compound  symmetry  system  theory  remark  result
MnFeCo3Ni3  Pmmm, no. 47  -  r²SCAN+rVV10  doubtful: it includes the strain energy of another functional's geometry  formation energy -0.01 eV per atom
TlPbCl2Br  Pmma, no. 51  -  DFT (PBEsol)  -  formation energy -0.98 eV per atom
SbNb2PO10  Pm  -  DFT (PBE)  -  formation energy -1.98 eV per atom
Ge11C  Cm, no. 8  -  DFT (PBE)  doubtful: it includes the strain energy of another functional's geometry  formation energy 0.24 eV per atom
ZrTiV2Co4Si4  Pm  +2% biaxial strain in the (001) plane  r2SCAN meta-GGA  -  volume 13.1 Å³ per atom
V5Ge3  I4/mcm, no. 140  on the lattice of Mo5Ge3  PW91  -  density of states within about 0.4 eV of the Fermi level 0.920 states/eV per atom
sinoite (Si2N2O)  -  +0.5% biaxial strain in the (001) plane  DFT (PBE)  -  hole mass (harmonic mean over directions) 2.196 m_e; energy relative to the unstrained cell 0.617 meV/atom; mean in-plane stress, positive in tension 1.724 GPa
VMo3N4  P-3m1, no. 164  -  LAK  -  volume 10.0 Å³ per atom
EuPbS2  R-3m, no. 166  -1.5% biaxial strain in the (0001) plane  r2SCAN meta-GGA  -  largest spin moment on one atom 6.529 μB
wurtzite GaN  P63mc, no. 186  -1% uniaxial strain along [1-100]  GFN1-xTB (tight binding)  -  energy relative to the unstrained cell 0.586 meV/atom; uniaxial stress, positive in tension -1.461 GPa
BaPbZr2O6  Pmm2  -  r2SCAN meta-GGA  doubtful  hole mass (harmonic mean over directions) 1.701 m_e
LiErSe2  R-3m, no. 166  -  DFT-LDA  -  mean Fermi velocity 0.351 10⁵ m/s; largest spin moment on one atom 2.621 μB